Calculated properties

CuMgAs(001) (space group P4/nmm, no. 129), 19.0 Å slab by SevenNet-l3i5 (machine-learned potential) -> surface energy 0.48 J/m²
In(110) (space group Im-3m, no. 229), 13.5 Å slab by PET-MAD-S 1.6 (machine-learned potential) -> surface energy 0.34 J/m² [experiment: In (phase not stated): mean surface energy = 0.674 J/m² (high temperature, printed temperature unit doubtful)]